Task: estimate the r²SCAN result for the B-vacancy pair (B$_{Si}$–V$_{O}$) in alpha-quartz SiO$_2$ (charge 0, C1 symmetry, local vibrational mode: the 2nd highest of 4) (remark: its lab check passed, but had no case like this).
Answer: harmonic wavenumber 1340 cm-1 and harmonic wavenumber (¹⁰B in place of ¹¹B at the defect's B) 1376 cm-1

Q: What does PBEsol ΔSCF on r2SCAN+rVV10 geometries give for a C atom (bonded to H, 2 C and Mg; one of 4 alike) of intact adsorbed MgCp2 on bare Si(100), with buckled dimers (p(2×2)) (coverage 0.85 per nm²) (remark: its lab check passed, but had no case like this; partly dissociated, with a bond stretched by over 18%; less sure, as electrons probably drifted into a level that the hole pulls down)?
A: The core-level C 1s binding energy (from the vacuum level of the adsorbate-free surface, calibrated to one measured line) is 289.78 eV.

Q: What does r2SCAN ΔSCF on r2SCAN+rVV10 geometries give for a surface Al atom (bonded to 6 Ni and 2 Al, and to Cl of the adsorbate; 0.2 Å above the adsorbate-free surface's top heavy atom; one of 2 alike) beside intact adsorbed InCl3 on bare NiAl (110) substrate (coverage 1.08 per nm²) (remark: its lab check passed, but had no case like this)?
A: The core-level Al 2p3/2 binding-energy shift (relative to the substrate's own line) is 0.47 eV, the initial-state part of the Al 2p3/2 shift (relative to the substrate's own line) is 0.59 eV and the final-state (screening) part of the Al 2p3/2 shift (relative to the substrate's own line) is -0.12 eV.

Task: estimate the harmonic transition-state theory on RPBE//rev-vdW-DF2 result for the reaction Si$_3$H$_8$* → SiH$_3$SiH$_2$* + SiH$_3$* on Si-terminated MnP-type RhSi(011) (axes b < a < c) (remark: it probably has a faster way to split; only an estimate, as no saddle converged).
Answer: log10 of the reaction probability per collision from the gas (300 °C) -13.4

Q: What does rev-vdW-DF2 give for ZrSi$_2$(110) surface (space group No. 63) (outer planes as cut: Si/Si/Si/Zr at depths of 0.0/0.4/1.1/1.6 Å, axes: 3.7 × 14.8 × 3.7 Å) (remark: not checked against measurements)?
A: The surface energy (at mid-range chemical potentials) is 1.81 J/m2, the surface energy (Si-poor limit) is 1.84 J/m2 and the surface energy (Si-rich limit) is 1.78 J/m2.

Task: estimate the ωB97M-V/SMD//B3LYP-D4 result for the aqueous cleavage of the Ge-Ge bond of Ge(GeH3)(OH)2-GeH3 (a cluster model of germanium) by HF with acetic acid (3 further explicit waters, etchant at 1 mol/L, its parts already together, associative path) (remark: this method missed its lab check).
Answer: electronic energy of the reactant complex relative to the separated reactants -49.6 kJ/mol, electronic energy of the first transition state relative to the separated reactants (Ge-F forms and 2 H transfers) -2.5 kJ/mol, electronic energy of the first intermediate relative to the separated reactants (adduct) -58.1 kJ/mol, electronic energy of the second transition state relative to the separated reactants (Ge-Ge breaks and H transfer) 73.8 kJ/mol, electronic energy of the second intermediate relative to the separated reactants (with the bond broken and a new group on the center) 61.9 kJ/mol and electronic energy of the third transition state relative to the separated reactants (2 H transfers) 72.1 kJ/mol

Q: What does ωB97M-V/SMD//B3LYP-D4 give for CH$_3$COOH(aq) + SiF(OH)$_2$(OSiH$_3$)(aq) → SiF(OH)$_2$(OC(O)(CH$_3$))(aq) + SiH$_3$(OH)(aq) (undissociated molecules at 1 mol/L in pure water, no explicit solvent) (remark: checked against only a few measurements)?
A: The Gibbs energy of reaction at 25 °C is 31.2 kJ/mol and the electronic energy of reaction is 30.5 kJ/mol.

Task: estimate the r²SCAN result for NiAsSe (space group No. 198) (r2SCAN structure).
Answer: product ρλ of resistivity and mean free path (constant mean free path) 16.3 ×10⁻¹⁶ Ω m²